Computed values

- InAl2BN4 [P-42m], +1% biaxial strain in the (001) plane: HSE06 theoretical band gap 3.20 eV
- Th2As2Se [No. 164]: PBEsol ρ 8.645 g/cm3, nearest-neighbor distance averaged over all atoms 2.949 Å, unit-cell edge length a 5.000 Å, unit cell dimension c 6.146 Å, average As-site bond length (4 nearest neighbors) 2.912 Å
- ZnIn2SiO6 [R-3]: r²SCAN theoretical direct gap E_g,dir 2.450 eV
- Sc6InN7 [No. 71]: HISS (remark: without LO-TO splitting) top zone-centre optical mode 708 cm⁻¹
- CuAl2AsS2 [No. 119]: r²SCAN reciprocal of the direction-averaged inverse hole effective mass 0.588 mₑ
- Sc2RuPd [No. 123]: r²SCAN cell volume per atom 17.0 Å3/atom
- VMoN [P4/nmm]: MS-B86bl cell volume per atom 11.1 Å3/atom
- WB4 [P63/mmc]: PBEsol cell volume per atom 8.2 Å3/atom
- SrCaSn2O6 [Amm2]: HSE06 ρ 6.035 g/cm3, nearest-neighbor distance averaged over all atoms 2.140 Å, unit-cell edge length a 7.615 Å, cell length b 3.154 Å, unit cell dimension c 10.57 Å, Ca–neighbour distance averaged over the 8 closest atoms 2.506 Å
- β-NaFeO2-type ZnGeN2: B3PW91 theoretical direct gap E_g,dir 3.562 eV [observed: band gap 3.3 eV (approximate value)]
- Sr4PbSe5 [I4/m]: rev-vdW-DF2 cell volume per atom 30.9 Å3/atom
- PtNiCu2 [No. 119]: EAM (force field) (remark: without LO-TO splitting) top zone-centre optical mode 278 cm⁻¹
- YRh3Sn2 [No. 183]: r²SCAN ρλ figure of merit for c-axis transport 10.19 10⁻¹⁶ Ω m²
- TaMoAs2 [Imm2], +2% biaxial strain in the (100) plane, other dimensions held: SCAN+rVV10 near-Fermi-level density of states (DOS, window half-width ≈ 0.2 eV) 0.352 states/eV per atom, mean magnitude of the group velocity on the Fermi surface 4.837 10⁵ m/s, energy difference ΔE with respect to the unstrained lattice 16.89 meV/atom, mean in-plane normal stress in the tension-positive convention 8.048 GPa
- Sb4Se4Br3Cl [P3m1]: HSE03 (remark: doubtful: it includes the strain energy of another functional's geometry) formation energy referenced to the P3m1 phases of SbSeCl and SbSeBr 0.042 meV/atom
- MnAu5 [P-62m], +4.5% shear strain between [0001] and [1-100]: HSE06 magnetization M 0.79 μB/atom
- ZrWIr6 [No. 123]: PBEsol lowest zone-center optical phonon frequency (negative if imaginary) 111.5 cm⁻¹, phonon contribution to the basal-plane electrical resistivity at 300 K 9.084 uOhm cm, phonon-limited electrical resistivity ρ_c at 300 K 8.878 uOhm cm, electron-phonon interaction constant lambda 0.229, electronic mean free path at T = 300 K 16.68 nm
- MgSc2In [No. 225]: r²SCAN unit-cell edge length a 7.096 Å, ρ 4.258 g/cm3, nearest-neighbor distance averaged over all atoms 3.073 Å
- GeSeS [No. 10], in the SiSeS lattice: LDA near-Fermi-level density of states (DOS, window half-width ≈ 0.2 eV) 0.202 states/eV per atom
- Sr3AsBr3 [No. 221]: r²SCAN lowest zone-center optical phonon frequency (negative if imaginary) 34.84 cm⁻¹
- Hf2Ta3VC6 [No. 164]: SevenNet-l3i5 (machine-learned potential) G_H 164.6 GPa, Hill-averaged Young's modulus 417.4 GPa, elastic stiffness constant C11 505.6 GPa, elastic stiffness constant C12 186.6 GPa, elastic stiffness constant C13 206.8 GPa, elastic stiffness constant C33 485.5 GPa
- Ni2AgAl3 [P4/mmm]: LDA theoretical band gap 0.00 eV
- MgPb2S3 [No. 71]: BLYP average electron effective mass 0.28 mₑ
- Heusler YAu2In: vdW-DF2 lowest zone-center optical phonon frequency (negative if imaginary) 64.74 cm⁻¹